| compound | space group | case | method | remark | result |
|---|---|---|---|---|---|
| zinc-blende boron nitride | - | (C_N + O_N) complex, lowest formation energy configuration for each q | DFT-HSE06 | not checked against measurements | relaxation volume (charge +1, Fermi level at the valence band top) 2.5 Å³; relaxation volume (charge +1, Fermi level at the conduction band bottom) 3.0 Å³; slope of the formation energy with tensile biaxial strain in the (001) plane (charge +1, Fermi level at the valence band top, minimum over orientations) -119 meV/%; slope of the formation energy with tensile biaxial strain in the (001) plane (charge +1, Fermi level at the valence band top, maximum over orientations) -73 meV/%; slope of the formation energy with tensile strain under uniaxial stress along [110] (charge +1, Fermi level at the valence band top, minimum over orientations) -67 meV/%; slope of the formation energy with tensile strain under uniaxial stress along [110] (charge +1, Fermi level at the valence band top, maximum over orientations) -18 meV/% |
| GaN (gallium mononitride) | - | (P_N + P_N) complex, lowest formation energy configuration for each q | DFT-r2SCAN | not checked against measurements | relaxation volume (charge 0) 28.7 Å³; slope of the formation energy with tensile biaxial strain in the (001) plane (charge 0) -507 meV/%; slope of the formation energy with tensile strain under uniaxial stress along [100] (charge 0, minimum over orientations) -174 meV/%; slope of the formation energy with tensile strain under uniaxial stress along [100] (charge 0, maximum over orientations) -165 meV/% |
| 4H-carborundum | - | Cu_Si defect, lowest formation energy configuration for each q | DFT-HSE06 | not checked against measurements | relaxation volume (charge -2, Fermi level at the valence band top) 4.9 Å³; relaxation volume (charge -2, Fermi level at the conduction band bottom) 4.1 Å³; slope of the formation energy with tensile biaxial strain in the (001) plane (charge -2, Fermi level at the valence band top) -35 meV/%; slope of the formation energy with tensile strain under uniaxial stress along [100] (charge -2, Fermi level at the valence band top, minimum over orientations) -44 meV/%; slope of the formation energy with tensile strain under uniaxial stress along [100] (charge -2, Fermi level at the valence band top, maximum over orientations) 21 meV/% |
| Al (aluminium) | - | (Pt_Al + Va_Al) complex, lowest-energy state along the hop path | DFT-r2SCAN | the same calculation in PBEsol missed its lab check | relaxation volume -9.4 Å³ |
| Ir (iridium) | - | Ga_Ir defect | DFT-PBEsol | this method missed its lab check | relaxation volume 0.0 Å³; slope of the formation energy with tensile biaxial strain in the (111) plane -1 meV/%; slope of the formation energy with tensile strain under uniaxial stress along [100] 0 meV/% |
| hcp cobalt metal | - | Cd_Co defect | RPBE | this method missed its lab check | relaxation volume 8.8 Å³; slope of the formation energy with tensile biaxial strain in the (001) plane -150 meV/%; slope of the formation energy with tensile strain under uniaxial stress along [100] -43 meV/% |
| RuAl (ruthenium monoaluminide) | Pm-3m, #221 | Sb_Ru defect | DFT-r2SCAN | - | relaxation volume (216-site supercell) 9.2 Å³; distance from the defect atom to the nearest Al atom 2.80 Å; Bader charge of the Sb defect atom -0.71 e |
| C | Fd-3m | Be on C's site, in its lowest form at each charge | DFT-r2SCAN | - | relaxation volume (charge -2, Fermi level at the valence band top) 4.1 Å³; relaxation volume (charge -2, Fermi level at the conduction band bottom) 2.4 Å³; slope of the formation energy with tensile biaxial strain in the (001) plane (charge -2, Fermi level at the valence band top) -204 meV/%; slope of the formation energy with tensile strain under uniaxial stress along [110] (charge -2, Fermi level at the valence band top) -101 meV/% |